{"formula": "SnVO4", "sg": "No. 109", "case": "(100) surface plane", "xc": "DFT-r2SCAN", "ionization potential [eV]": 5.38}
{"formula": "CdZnTe2", "sg": "P-4m2", "case": "(112) surface", "xc": "r2SCAN+rVV10", "ionization potential [eV]": 5.46}
{"formula": "Sc2GeTe4", "sg": "No. 12", "case": "(100) surface plane", "xc": "DFT-r2SCAN", "ionization potential [eV]": 4.95}
{"formula": "Pb2CdBr6", "sg": "No. 147", "case": "(0001) surface plane", "xc": "r2SCAN+rVV10", "ionization potential [eV]": 7.03}